{"compound": "Ge2SO3", "space_group": "Cm, No. 8", "method": "MACE-MPA-0 (machine-learned potential)", "remark": "doubtful: it includes the strain energy of another functional's geometry", "alloy formation enthalpy from the P63mc parent compounds GeS2 and GeO2 [meV/atom]": 63.30}
{"compound": "Ge4S7O", "space_group": "Cm, No. 8", "method": "HSE06", "remark": "doubtful: it includes the strain energy of another functional's geometry", "alloy formation enthalpy from the P63mc parent compounds GeS2 and GeO2 [meV/atom]": 74.51}